Computed values

[rev-vdW-DF2] CuGe2Hf in P4/nmm, (101) face, 6.9 Å thick film (remark: doubtful: it includes the strain energy of another functional's geometry): surface energy = 1.73 J/m²
[SevenNet-0 (machine-learned potential)] F5K2Ti in Immm, (100) face, 9.9 Å thick film: surface energy = 0.39 J/m²
[r2SCAN+rVV10] BaCa4Pd5 in P4/mmm, Pt-on-Pd substitution (13-fold site), 1 of 20 replaced (remark: doubtful: it includes the strain energy of another functional's geometry): substitution energy = -0.56 eV
[DFT-PBEsol] Pb7S3Se4 in Cm, Cl-on-Se substitution (site 1 of 4), 1 of 12 replaced: substitution energy = -0.30 eV
[DFT (LDA)] Ni3PdSc4 in R-3m, (10-10) face, 6.5 Å thick film: density of states within about 0.2 eV of the Fermi level = 0.813 states/eV per atom
[optB88-vdW] S2Si in P21/c, Pb-on-Si substitution, 1 of 12 replaced: calculated widest gap near the Fermi level = 1.590 eV, calculated gap between filled and empty levels = 1.590 eV
[WC] AuFe4Ti in F-43m (remark: doubtful): density of states within about 0.4 eV of the Fermi level = 0.971 states/eV per atom, spin polarisation near the Fermi level = -32.57 %, largest spin moment on one atom = 2.027 μB
[DFT (r2SCAN)] BaO3Zr in I4/mcm, Ca-on-Zr substitution, 1 of 8 replaced: lattice constant a = 5.971 Å, lattice constant c = 8.495 Å, mean distance from the doped site to its 6 nearest neighbours = 2.240 Å, change in volume per atom = 1.871 %
[SevenNet-l3i5 (machine-learned potential)] AlAs4GaIn2 in R3m, Si-on-Al substitution, 1 of 4 replaced: substitution energy = 1.25 eV
[DFT-PBEsol] AlC2CsO6 in R-3, neutral Al self-interstitial, 40-atom simulation cell: calculated gap between filled and empty levels = 0.726 eV
[MACE-MPA-0 (machine-learned potential)] Ba6AlIn3O12 in Amm2 (remark: doubtful: the cell and its end members may not have kept one structure): energy of mixing from Ba3In2O6 and Ba3Al2O6 in the I4/mmm structure = 1.785 meV/atom
[PET-OMAD-S (machine-learned potential)] SeTe5Zn6 in Pm, neutral vacancy on the Zn sublattice (site 2 of 6), 24-atom supercell, referenced to the pure elements: formation energy = 2.26 eV
[DFT-PBEsol] MoO2, thin (111)-oriented layer, ~8 Å thick, outermost O replaced by S: calculated band gap = 0.00 eV
[DFT-PBEsol] Br4Cl2TeTl2 in C2/m, (110) face, 11.9 Å thick film: surface energy = 0.03 J/m²
[DFT-PBEsol] Al4As3GaP2 in R3m: static dielectric constant = 11.8
[r2SCAN+rVV10] Cd5S4Te in I-4m2, (100) face, 8.5 Å thick film: electron affinity = 4.14 eV